Calculated properties

Calculations on Sn4BN3 [Pm-3m] with DFT-HSE06 yield a calculated energy band gap of 0.0 eV. Calculations on Cu2SnTe3 [Imm2, no. 44] (+1% biaxial strain parallel to (010)) with DFT-HSE06 yield a V/N of 29 Å^3/atom. Calculations on RbBiSTe [R3m, no. 160] with PET-OMat-S+D3(BJ) (machine-learned potential) yield a formation energy from the elements of -0.7 eV/atom. With DFT-r2SCAN, we obtain for SrZnInAl2 [Imm2, no. 44] (cell parameters taken from SrZnInGa2) an average nearest-neighbour interatomic distance of 2.745 Å and an average distance from the Al site to its first coordination shell of 2.714 Å.